Simulation summary

DFT-HSE06 predicts that boron diffusion via the Si⁰–Si²⁺–O pathway at the SiO2/Si(110) interface (model E, entry 21, d(Si–Si) = 2.37 Å, ∠Si–O–Si = 134°, charge q = +1) has an energy of formation relative to the atom in the silicon crystal and an identically charged host of 0.96 eV, a hop reaction energy (EFS − EIS) of 0.860 eV and an energy barrier for the hop of 2.19 eV.
DFT-HSE06 gives F hopping along Si³⁺-O-Si⁴⁺ at a Si(111)/SiO2 interface, model B (across 22: Si-O-Si 137°) at -2.4% strain with charge -1 an energy of formation relative to the atom in the silicon crystal and an identically charged host of -2.09 eV.
DFT-HSE06 predicts that an elementary diffusion step of P along Si(IV)–O–Si(IV) unit no. 24 (bridging angle 131°) in the amorphous SiO2 network (model F, charge state +1) has an energy of formation relative to the atom in the silicon crystal and an identically charged host of -0.36 eV.